amorphous In-Ga-O with In:Ga = 1:2, Ga atom (bonded to 4 O at 1.84 to 1.88 Å) (the higher in coupling of 2 such), sample 8, generated by quenching, no defect introduced
functional: r²SCAN
remark: such values missed their lab check; a learned potential made the glass
⁷¹Ga QCC (C_Q): 7.3 MHz
quadrupolar asymmetry parameter η_Q: 0.48

Cl_O defect in a-In-Ga-O (In/Ga = 1/5)
functional: HISS
remark: a learned potential made the glass; not checked against measurements; the sites that gave a value needn't be typical
intersite standard deviation of the energy change on filling the oxygen vacancy (per ½Cl2 consumed, vacant site charge +2, filled site charge +1, ε_F at the CBM): 0.77 eV

ordered In0.25Al0.75P [P-43m, #215], tantalum substitutional on indium, chemically ordered alloy
functional: r2SCAN with HSE06 band edges
most positive stable charge state: 2 e
minimum stable charge q_min: 0.00 e

a (111) superlattice of perovskite BaTiO3 and BaSnO3, 1 and 1 cation planes in turn, stress-free, space group Fm-3m
functional: GGA-PBEsol
remark: not checked against measurements
lowest optical phonon frequency at q = 0 (40-atom cell, no non-analytic correction): 96 cm⁻¹
Gamma-point frequency of the top optical branch (40-atom cell, nonanalytic term omitted): 749 cm⁻¹

Mo [Im-3m, #229], germanium atoms randomly occupying molybdenum lattice sites, defect-to-lattice-site ratio 3.0:100
functional: r2SCAN on PBEsol geometries
approximate Mo share of the projected DOS at the Fermi level: 99 %
approximate Ge share of the projected DOS at the Fermi level: 1 %

HCOO adsorbed on Ru(0001) with an O precoverage of 9.8 nm⁻², slab area 1.02 × 10⁻¹⁴ cm² per cell
functional: rev-vdW-DF2
nearest surface Ru distance from adsorbate O: 2.09 Å
d_O–C of the adsorbed species: 1.27 Å
d_C–H of the adsorbed species: 1.10 Å

monoclinic HfO2 [P21/c], C on O's site next to Mg on Hf's site, charge 0, spin 1, on the O site with 3 Hf at a mean 2.08 Å, about C1 symmetry
functional: r2SCAN on HSE06 geometries
remark: such values missed their lab check; the ground state is unsure; not corrected for spin contamination
electron spin dipole-dipole part of the fine-structure parameter D: 18067 MHz
magnitude of the spin-spin contribution to the fine-structure parameter E: 157 MHz

amorphous In-Zn oxide (In:Zn = 1:2), Zn atom (bonded to 4 O at 1.90 to 2.06 Å) (the higher in coupling of 2 such), defect-free, quenched sample 5
functional: r²SCAN
remark: such values missed their lab check; a learned potential made the glass
⁶⁷Zn NQCC (C_Q): 23.1 MHz
quadrupolar asymmetry parameter η_Q: 0.47

single C atom adsorbed on Nb(110)
functional: r2SCAN+rVV10
remark: not checked against measurements; the adatom is metastable, as it's lower once it enters or rearranges the surface
adatom adsorption energy, E_ads = E(slab+atom) − E(slab) − E(atom): -8.513 eV

reaction of SiH2IOH with H2O to form SiH2(OH)2 and HI in the gas phase
functional: PBE0-D3(BJ)//ωB97X-D3(BJ)
molar reaction enthalpy Δ_rH at T = 298 K: -16.0 kJ/mol

the reaction CH2C(O)CCHCHC* + O* → CHC(O)CCHCHC* + OH* on Pt(111)
functional: optB88-vdW//rev-vdW-DF2
remark: the same calculation in rev-vdW-DF2 missed its lab check
E_act vs. separately adsorbed reactants: 1.20 eV

interstitial C near the interface of nitrided SiO2 on the polar faces of 4H-SiC, 5.5 Å into the amorphous SiO2 from interface 1, the Si face, (0001), of 4H-SiC against nitrided SiO2, bonded to 1 O + 1 Si at charge +2, bonded to 1 O + 2 Si at charge -1
functional: TASK
remark: one site in one model; shallow levels aren't counted; includes a wider rearrangement of the stack
thermodynamically stable charge state with E_F at the 4H-SiC valence band maximum: 2 e
stable charge state for E_F at the 4H-SiC conduction band minimum: 0.00 e

4H-SiC [P63mc, #186], titanium substitutional on silicon adjacent to a nitrogen substitutional on carbon, 4H polytype, charge +1, on the C site with 4 Si at 1.88 to 1.90 Å and the Si site with 4 C at 1.88 to 1.89 Å, atom: N with 3 Si at 1.86 to 1.87 Å and 1 Ti at 2.03 Å, part of the defect
functional: PBEsol ΔSCF on r2SCAN geometries
remark: such values missed their lab check
N 1s core-level binding energy shift relative to substitutional N on the C site in charge state +1: -0.48 eV

monoclinic ZrO2 [P21/c, #14], lanthanum substitutional on zirconium adjacent to a chlorine substitutional on oxygen, charge +1, spin 1/2, on the O site with 3 Zr at a mean 2.09 Å, about C1 symmetry, nucleus: Cl with 2 O at 2.35 to 2.68 Å, 3 Zr at 2.49 to 2.97 Å and 1 La at 2.84 Å, part of the defect, 2.35 Å from the atom with the most spin
functional: DD-PBE0 on HSE06 geometries
remark: this charge is never the stable one
∫(ρ↑ − ρ↓) dV over the atom's Voronoi cell: 0.153 electrons

bare p(2×2)-reconstructed Si0.5Ge0.5(100) with buckled dimers, etch step F2(g) → F (on 1 Ge) + F (on 1 Si) (F2 breaking its F-F bond), simulation box with 1.22 nm² in-plane area
functional: HSE06-D3(BJ)//r2SCAN+rVV10
remark: its k-points omit Γ, so the gap may be too wide; one random arrangement of the alloy
calculated band gap of the thin slab before the reaction step, including surface states: 0.92 eV
energy of the highest occupied state of the initial slab, referenced to vacuum: -5.42 eV
energy of the lowest unoccupied state of the initial slab, referenced to vacuum: -4.51 eV
calculated electronic band gap of the product-adsorbed thin slab, with surface states included: 0.95 eV

gaseous LaCp2(SiH3)⁺, doublet, rearranged, cation of: bis(cyclopentadienyl)(silyl)lanthanum
functional: ωB97X-D3(BJ)
Hirshfeld charge of the lanthanum atom: 0.77 e
Hirshfeld spin population on the La atom: 0.14

amorphous 1:1:4 indium-gallium-zinc oxide, O atom (bonded to 2 In and 2 Zn; 3.08 Å from the defect) at an O vacancy holding two H (charge +2; as one H on metal and a hydroxyl; the missing O was bonded to 1 In, 1 Ga and 2 Zn; nearest metals Ga at 1.9 Å, Zn at 2.0 Å, In at 2.6 Å, Ga at 3.3 Å and Zn at 3.5 Å)
functional: r²SCAN
remark: such values missed their lab check; a learned potential made the glass; the structure isn't a minimum in HSE06; the sign means little, as η is near 1
nuclear quadrupole coupling constant C_Q of ¹⁷O: -2.39 MHz
quadrupolar asymmetry parameter η_Q: 0.98

amorphous Ga-Zn-O with Ga:Zn = 1:1, O atom (bonded to 3 Ga; 2.86 Å from the defect) at an O vacancy holding one H (charge +1; as H on metal; the missing O was bonded to 1 Ga and 3 Zn; nearest metals Ga at 1.9 Å, Zn at 2.1 Å, Zn at 2.7 Å, Ga at 2.8 Å and Zn at 3.1 Å)
functional: LAK on r2SCAN geometries
remark: such values missed their lab check; a learned potential made the glass
nuclear quadrupole coupling constant C_Q of ¹⁷O: 5.74 MHz

boron-doped TiO2 in the rutile phase (3 B replacing Ti, 1 B interstitial, 12-f.u. cell), most stable configuration found, cell and ions fully relaxed, P1 symmetry, ideal rutile axes (a ≤ b)
functional: r2SCAN+rVV10
remark: this method missed its lab check; the rutile cell is partly reconstructed; the rutile cell can't hold a distortion that may lower it; the cell is polar, so this may be a frozen ferroelectric's response; undoped rutile TiO2 comes out much too soft
soft phonon frequency for polarization along a: 126 cm⁻¹
frequency of the soft mode polarized along b: 144 cm⁻¹
frequency of the soft mode polarized along c: 262 cm⁻¹
soft-mode fraction of the ionic dielectric tensor component ε_ion,aa: 0.27
ratio of the soft-mode dielectric strength to the ionic permittivity along b: 0.20
proportion of the ionic dielectric response along c arising from the soft phonon: 0.09

amorphous Al2O3 with fluorine, reconstructed, one impact of a neutral 25 eV Ar atom, perpendicular impact, aimed 0.41 Å laterally from an Al atom lying 1.6 Å beneath the top and 1.94 Å from an O atom 0.8 Å beneath the top, 0 K slab
functional: r2SCAN molecular dynamics
remark: one trajectory, not a mean; a learned potential made the glass
max. Ar depth relative to the highest host atom (positive below, negative above): 0.45 Å
projectile–Al d_min over the whole run: 1.54 Å
projectile–F d_min over the whole run: 3.15 Å
projectile–O d_min over the whole run: 1.96 Å
highest recoil energy among the slab's aluminum atoms: 7.20 eV
highest recoil energy among the slab's oxygen atoms: 5.16 eV

the reaction N2O* → N2* + O* on Rh(111) precovered with 9.9 O per nm², 1.01 nm² cell
functional: harmonic transition-state theory on RPBE//rev-vdW-DF2
remark: the layer rearranges into a higher form than its reference, and a lower one may exist; the barrier may be far too high, as the path may not begin at the reactant's lowest pose; the search may have missed a lower arrangement of the layer
log10 of the reverse rate coefficient in s⁻¹ per surface site at 300 °C, for unit coverages of the reacting species: -11.5

amorphous In-Ga-Zn oxide (In:Ga:Zn = 2:3:1), O atom (bonded to 1 In, 2 Ga and 1 Zn at 1.98 to 2.12 Å), defect-free, quenched sample 6
functional: HSE06 on r2SCAN geometries
remark: such values missed their lab check; a learned potential made the glass
nuclear quadrupole coupling constant C_Q of ¹⁷O: -1.48 MHz

β-Si3N4 (0001) face with 6.0 Cl/nm² plus 6.0 NH/nm², recoil ejection of SiCl from the surface, 33.22 eV recoil of SiCl as a whole along the outward surface normal, 3 Si-N bonds to the surface, Si 1.80 Å below the highest atom, 1.50 nm² cell, 0 K, single trajectory, departing fragment = kicked atoms plus any ligands still attached, minus any atoms that broke away
functional: r2SCAN molecular dynamics
height of the departing fragment above its starting position at 43.42 fs: 3.52 Å
height of the departing fragment above its starting position at 50.99 fs: 4.02 Å
height of the departing fragment above its starting position at 58.83 fs: 4.51 Å
height of the departing fragment above its starting position at 101.38 fs: 5.00 Å
height of the departing fragment above its starting position at 119.38 fs: 5.51 Å

threefold-coordinated Si atom with one dangling bond and three Si neighbours, near the interface between HfO2 and Si(001), 0.6 Å into the Si from interface 1, the upper (001) face of Si against HfO2, total charge 0, reaction: Si-H + H′2 → Si-H′ + HH′
functional: r²SCAN
remark: one path at one site in one model; an end point may not be fully relaxed; more than one step, with one saddle converged; only H's modes are counted; the same calculation in HSE06 missed its lab check
zero-point vibrational energy (ZPVE) correction to the forward barrier height, with H: -0.107 eV
ZPE correction to the forward barrier (D): -0.076 eV
zero-point contribution to the barrier of the back reaction with hydrogen: -0.077 eV
zero-point energy correction to the reverse barrier for deuterium: -0.055 eV
ZPE correction to the reaction energy (H): -0.030 eV
ZPE(final state) − ZPE(initial state), D isotope: -0.021 eV

Zn4SeS3 [P-43m], Sc on Zn's site, an ordered alloy
functional: r2SCAN with HSE06 band edges + a polaron self-interaction correction
remark: less sure for a partly filled d or f shell; the host's gap may be too narrow; this method missed its lab check
(0/1+) charge transition level above the VBM: 2.53 eV
(0/1+) charge transition level below the CBM: 0.50 eV

interstitial Ti solute atom in hydrogen-containing amorphous silicon nitride (SiN:H, 20% H), net charge +3, mean of per-cell minimum-energy sites
functional: r²SCAN
remark: this method missed its lab check; the glass is a bond-switching model
nearest-neighbour distance from Ti: 1.96 Å

dried amorphous SiO2, with strained, exposed Si and 1.4 free OH per nm², reaction O-H* + Si2Cl6 → O-Si(SiCl3)Cl2* + HCl (first ligand exchange; SiCl3 = trichlorosilyl), simulation box cross-sectional area: 1.45 nm2
functional: RPBE//r2SCAN+rVV10
remark: not checked against measurements; includes a rearrangement after desorption; one patch of a glass that a learned potential made
gaseous product desorption energy: -0.74 eV

hexagonal GeO2, oxygen vacancy defect adjacent to a hafnium substitutional on germanium, charge +1, spin 1/2, about C1 symmetry, nucleus: O with 2 Ge at 1.74 to 1.78 Å, 1.78 Å from the atom with the most spin
functional: DD-PBE0 on HSE06 geometries
remark: this charge is never the stable one
¹⁷O isotropic hyperfine coupling constant: -31.4 MHz
electron–nuclear dipolar coupling constant T for ¹⁷O (A∥ = A_iso + 2T): -21.6 MHz
¹⁷O quadrupolar coupling constant C_Q: -6.89 MHz
∫(ρ↑ − ρ↓) dV over the atom's Voronoi cell: 0.119 electrons

hexagonal La2O3(0001) hydroxylated to 10.0 OH/nm², reaction O-H* + WF6 → O-WF5* + HF (first ligand exchange), slab model with a 1.20 nm² lateral cell
functional: r2SCAN+rVV10
remark: other bonds change too
length of the newly formed W-O bond in the product: 1.80 Å

zircon-type HfSiO4, aluminum substitutional on silicon adjacent to an aluminum substitutional on silicon, charge 0, atom: O with 1 O at 1.49 Å, 1 Al at 1.85 Å and 1 Hf at 2.12 Å, 1.9 Å from the defect
functional: r2SCAN ΔSCF
remark: such values missed their lab check; less sure, as charge may have moved towards the hole
ΔBE(O 1s) vs. defect-free bulk: 2.37 eV
final-state contribution to the O 1s core-level shift relative to the perfect crystal: -0.40 eV

Ni2Si [Pnma], Al migration by the vacancy mechanism, on Ni's site, paired with a vacancy of Ni, axes b < a < c
functional: optB86b-vdW on r2SCAN geometries
remark: the same calculation in r2SCAN missed its lab check
E_a for diffusion at constant c_v: 1.11 eV

reaction IrCp(CO)2* → Ir(CO)2* + (Cp)* on Ir(211) precovered with 5.5 H per nm², slab area 1.82 × 10⁻¹⁴ cm² per cell
functional: r2SCAN+rVV10//rev-vdW-DF2
remark: the same calculation in rev-vdW-DF2 missed its lab check on clean surfaces' barriers; the saddle is mainly another motion than the bond's breaking
energy of the activated complex relative to the reactant in the gas phase: -4.08 eV